First-principles data

Q: What does r²SCAN give for NiFe₇ (space group Im3̄m)?
A: The ρ is 8.07 g/cc, the decomposition energy (negative if stable) is 2 meV atom⁻¹, the cohesive energy (E_coh) is 4.71 eV per atom and the total density of states (TDOS) at E_F is 0.29 per eV per atom.

Q: What does r²SCAN+rVV10 give for PtSnS (space group P213)?
A: The shear elastic modulus is 68 GPa and the Young's modulus is 174 GPa.

Q: What does the study of doping limits (r²SCAN, against HSE06's band edges) give for Zr₃Pr₂O₈Br₂ (space group Pbcn)?
A: The depth of the n-type pinning level below the bottom of the conduction band is 1.13 eV and the E_pin(p-type) − E_VBM is 0.55 eV.

Task: estimate the r²SCAN+rVV10 result for SiTeS (space group P2₁/c).
Answer: atomic volume 28 Å3/atom

Task: estimate the r²SCAN result for the (110) surface plane of Ni₅PrB₂ (space group P4/mmm) (remark: on the Ni side of (110), C next to Ni, H to Ni and Pr).
Answer: energy of dissociatively adsorbed CH₄ with adjacent fragments, using the r²SCAN functional -0.52 eV

Task: estimate the r²SCAN result for Sc₂₁N₁₃ (space group R3) (no spin).
Answer: atomic volume 15 Å3/atom

Q: What does HSE06 give for NbTbO₄ (space group P2/c) (remark: 4f levels left out)?
A: The calculated E_g is 5.0 eV.

Task: estimate the r²SCAN result for the Krᵢ defect in Hf₅Ge₄ (space group Pnma).
Answer: binding energy (BE) of one additional Kr atom -8.71 eV, ΔV_rel(Kr_i) 27.8 Å^3 and change in total magnetic moment of the cell on adding one Kr atom 0.00 Bohr magnetons

Q: What does r²SCAN+rVV10 give for In₁₆SiAs₁₅ (space group I4̄3m)?
A: The E_f is -0.3 eV per atom.

Task: estimate the r²SCAN result for the (001) surface plane of Rb₃Ge₄ (space group Immm).
Answer: CH₄ adsorption energy ΔE_ads in the molecular state from r2SCAN -0.09 eV

Q: What does r²SCAN+rVV10 give for Ta₄Ba₃O₁₂ (space group Im3̄m)?
A: The shear elastic modulus is 123 GPa and the Young's modulus is 307 GPa.

Task: estimate the r²SCAN+rVV10 result for the (0001) surface plane of V₂Ti₂C₃ (space group R3̄m).
Answer: work function 4.7 eV